Calculated properties

Calculations on tetragonal RbMnPS4 in I4/mcm, #140 with r2SCAN+rVV10 yield an electron effective mass of 1.40 m₀.

Calculations on orthorhombic Ba2AgF8 in Immm, #71 with r2SCAN yield an electron effective mass of 5.10 m₀.

Calculations on monoclinic Li2HfS3 in C2/c, #15 with r2SCAN yield an electron effective mass of 0.45 m₀.

With r2SCAN, we obtain for NaAuS in Ccce an electron effective mass of 0.64 m₀.

With r2SCAN+rVV10, we obtain for NaTl2GaI4 in P2/m an electron effective mass of 0.31 m₀.

With r2SCAN, we obtain for CuAl2AsSe2 in I-4m2 an electron effective mass of 0.24 m₀.

With r2SCAN, we obtain for monoclinic EuHfSi2O7 in C2, #5 an electron effective mass of 0.50 m₀.

With r2SCAN, we obtain for rhombohedral K2PdTe3O12 in R-3m, #166 an electron effective mass of 1.40 m₀.

Calculations on BaHf(BO3)2 in R-3 with r2SCAN yield an electron effective mass of 1.20 m₀.

Calculations on triclinic K2ZnSb(SH)S3 in P-1, #2 with r2SCAN yield an electron effective mass of 0.94 m₀.

With r2SCAN, we obtain for monoclinic YAuSe2 in Pc, #7 an electron effective mass of 0.27 m₀.

Calculations on BaCuSbSe3 in P21/m with r2SCAN+rVV10 yield an electron effective mass of 0.32 m₀.

With r2SCAN+rVV10, we obtain for triclinic Sc(NH3)Cl3 in P-1, #2 an electron effective mass of 6.60 m₀.

With r2SCAN+rVV10, we obtain for triclinic C20H16F8I4O4 in P-1, #2 an electron effective mass of 4.70 m₀.

With r2SCAN+rVV10, we obtain for triclinic C11H8N2 in P-1, #2 an electron effective mass of 4.10 m₀.

With r2SCAN, we obtain for monoclinic Ag2MgF8 in P21/c, #14 an electron effective mass of 1.90 m₀.

Calculations on Na2Y2UTe6 in C2/m with r2SCAN+rVV10 yield an electron effective mass of 4.60 m₀.

Calculations on monoclinic Cs2Rb2V2O7 in C2/m, #12 with r2SCAN yield an electron effective mass of 5.00 m₀.

Calculations on BaSrMo2O8 in I-4m2 with r2SCAN yield an electron effective mass of 1.30 m₀.

Calculations on hexagonal Cs6CaS4 in P63mc, #186 with r2SCAN+rVV10 yield an electron effective mass of 0.58 m₀.

With r2SCAN+U, we obtain for alluaudite-type NaFe3(PO4)3 an electron effective mass of 21.00 m₀.

Calculations on rhombohedral Pb2AcUS6 in R3, #146 with r2SCAN+rVV10 yield an electron effective mass of 15.00 m₀.

With r2SCAN, we obtain for cubic LiGdRhSb in F-43m, #216 an electron effective mass of 0.42 m₀.

With r2SCAN+rVV10, we obtain for monoclinic ordered AgInTe1.5Se0.5 in C2, #5 an electron effective mass of 0.07 m₀.